Computed values

InBi in #129 was studied in rVV10, where its electronic density of states near the Fermi level (within about 0.4 eV) equals 0.406 states/eV per atom.

Within SOGGA, Pt substituting for Au in AuCu4Sn3 in Pmm2 (1 in 4) is found to have an electronic density of states near the Fermi level (within about 0.4 eV) of 0.420 states/eV per atom.

Within AM05, the (001) surface of Ca8PtIn2 in C2/m (13.5 Å film) is found to have an electronic density of states near the Fermi level (within about 0.2 eV) of 0.934 states/eV per atom.

A neutral Sn vacancy (9-fold site) in LaRhSn3 in I4mm (25-atom cell) was studied in r²SCAN, where its electronic density of states near the Fermi level (within about 0.4 eV) equals 0.379 states/eV per atom.

Within BEEF-vdW, a (110)-oriented surface of Mn₃Co₅Ni₂ in #123 (film 6.9 angstroms in thickness) (remark: not the ground state) is found to have a calculated energy gap of 0.00 eV.

A neutral zinc-on-silver antisite defect in AgZn₅ in #189 (36-atom simulation cell, Zn-rich chemical potentials) was studied in r2SCAN+rVV10, where its defect formation energy equals 0.14 eV.

A (100)-oriented surface of Cd₃Zn₂S₅ in #44 (film 5.9 angstroms in thickness) was studied in r²SCAN, where its ionization potential equals 6.14 eV.

Within r²SCAN, a (010)-oriented surface of Na₂AuCoO₄ in #38 (film 5.4 angstroms in thickness) (remark: not the ground state) is found to have an E_surf of 0.32 J/m².

Within TM, a bismuth-on-lead substitution in PbB₂ZrO₆ in #148 (sublattice concentration 1/7) is found to have a total magnetic moment per cell of 0.998 μ_B and a largest atomic spin magnetic moment of 0.431 μ_B.

Within HSEsol, a (100)-oriented surface of Zr₄N₃ in #139 (film 9.1 angstroms in thickness) is found to have an E_vac − EF of 2.68 eV.

A lithium-on-zinc substitution (site 2 of 3) in CdZnSSe in #25 (sublattice concentration 1/6) was studied in r2SCAN+D4, where its ΔE_sub equals 0.47 eV.

TiGeO₄ in #12 was studied in HSE, where its calculated lowest direct band-gap energy E_dir equals 4.902 eV.